Calculated properties

Zr3NbTi2Ge4 (Amm2), +0.8% biaxial strain in the (100) plane
functional: PBEsol
reflectance at 589 nm: 50.33 %
refractive index at 589 nm: 3.456
extinction coefficient at 589 nm: 2.825
refractive index at 193 nm: 1.909
extinction coefficient at 193 nm: 2.836

HgSeSnTe (P6₃mc), at 3 GPa
functional: r²SCAN+rVV10
reflectance at 589 nm: 38.08 %
refractive index at 589 nm: 3.692
extinction coefficient at 589 nm: 1.355
refractive index at 193 nm: 1.362
extinction coefficient at 193 nm: 2.178

HfS5 (Cmcm), on the lattice of TiS5
functional: r²SCAN+D3(BJ)
remark: doubtful
reflectance at 589 nm: 36.37 %
extinction coefficient at 589 nm: 1.780

Au₄CaP₂ (Cmmm)
functional: r²SCAN
reflectance at 589 nm: 52.42 %
refractive index at 589 nm: 3.186
extinction coefficient at 589 nm: 3.043
refractive index at 193 nm: 1.570
extinction coefficient at 193 nm: 1.580

WO2 (Pbcn)
functional: r²SCAN
reflectance at 589 nm: 25.62 %
refractive index at 589 nm: 2.503
extinction coefficient at 589 nm: 1.091
refractive index at 193 nm: 1.825
extinction coefficient at 193 nm: 1.107

Pd5ZnBi (P4/mmm), +2% biaxial strain in the (001) plane
functional: PBEsol
reflectance at 589 nm: 65.22 %
refractive index at 589 nm: 2.477
extinction coefficient at 589 nm: 4.050
refractive index at 193 nm: 1.250
extinction coefficient at 193 nm: 1.606

GeHfO₈Zr₂ (I4/mmm)
functional: PBEsol
reflectance at 589 nm: 17.87 %
refractive index at 589 nm: 2.432
extinction coefficient at 589 nm: 0.258
refractive index at 193 nm: 2.942
extinction coefficient at 193 nm: 0.822

Al₆CuIr₂Ni (Amm2)
functional: PBEsol
reflectance at 589 nm: 45.05 %
refractive index at 589 nm: 3.182
extinction coefficient at 589 nm: 2.382
refractive index at 193 nm: 1.872
extinction coefficient at 193 nm: 2.532